{"compound": "scandium aluminum nitride (ScAlN2)", "space_group": "P4/mmm", "system": "(110) surface plane, 15.0 Å film", "method": "PBEsol", "theoretical E_gap [eV]": 1.07}